{"compound": "ZnAl2O4 spinel", "space_group": "Fd-3m", "method": "QSGW", "theoretical band gap [eV]": 8.65}
{"compound": "double perovskite Sr2CuWO6", "method": "Boltzmann equation in r²SCAN+U", "share of the lattice thermal conductivity that is tunnelling between modes at 300 K by the Boltzmann equation in r2SCAN+U [%]": 16.89, "mean width of the phonons, as a share of their frequency, at 300 K by the Boltzmann equation in r2SCAN+U [%]": 4.23}
{"compound": "Cr1 P1", "space_group": "Pnma", "method": "r2SCAN", "largest atomic moment [μB]": 2.32, "magnetisation [T]": 0.00, "size of the spin polarisation at Fermi level [%]": 0.00, "lead of parallel spins over the best other order [meV per magnetic atom]": -70}
{"compound": "LaMoO4", "space_group": "I41/a", "method": "r2SCAN", "density [g/cm³]": 5.81, "energy above competing phases [meV/atom]": 41, "cohesive energy [eV/atom]": 6.36}
{"compound": "Hf2 O6 Ti1", "space_group": "Pbcn", "system": "temperature: 300", "method": "r2SCAN", "lattice thermal conductivity along c at 300 K by the Boltzmann equation in r2SCAN [W/(m K)]": 4.48}
{"compound": "As2 Ba2 Cd1", "space_group": "Cmc21", "method": "r2SCAN", "theoretical least direct gap [eV]": 0.78}
{"compound": "Ge1 Si1 Zr1", "space_group": "Cmcm", "method": "r2SCAN", "net magnetic moment [μB per atom]": 0.00}
{"compound": "Cd1 In1 Sb1 Te1", "space_group": "Pmn21", "system": "wavelength: 470, thickness: 500, diameter: 20, bias: 1.2, gap: HSE06, bands: semilocal", "method": "AMSET (on r²SCAN's bands)", "mobility of electrons in the photodiode [cm²/(V s)]": 4026.5, "mobility of holes in the photodiode [cm²/(V s)]": 136.8}
{"compound": "Ca2In2S5", "space_group": "P-3m1", "method": "r2SCAN", "shear modulus [GPa]": 16, "Young's modulus [GPa]": 42}
{"compound": "Mg3HgTe4", "space_group": "P-43m", "method": "r²SCAN with the gap of HSE06, with independent particles", "film's extinction coefficient k at 532 nm": 0.23, "film's refractive index n at 532 nm": 2.98}
{"compound": "SrCo2(PO4)2", "space_group": "P-3", "method": "r²SCAN+U", "net magnetic moment [μB per atom]": 0.00}
{"compound": "wurtzite-derived Zn3WN4(010) surface", "method": "r2SCAN", "ionization potential [eV]": 5.57}
{"compound": "In3 Se4", "space_group": "R-3m", "method": "r²SCAN+rVV10", "shear modulus [GPa]": 20, "Young's modulus [GPa]": 52}
{"compound": "Ga2 Te5", "space_group": "I4/m", "method": "ensemble Monte Carlo (on r²SCAN's valleys corrected by HSE06)", "remark": "with couplings borrowed from higher states", "drift velocity of electrons at 20 kV/cm [10⁷ cm/s]": 0.539}
{"compound": "1T-TiSe2", "method": "r²SCAN+D4", "shear modulus [GPa]": 23, "Young's modulus [GPa]": 56}
{"compound": "Co4 Fe3", "space_group": "I4/mmm", "method": "PBEsol", "mean spin polarisation of a current that phonons alone scatter [%]": 96, "largest spin polarisation along any direction of a current that phonons alone scatter [%]": 98, "size of the mean spin polarisation of a current that phonons alone scatter [%]": 96, "phonon-limited resistivity at 300 K along the best direction [μΩ cm]": 2.33}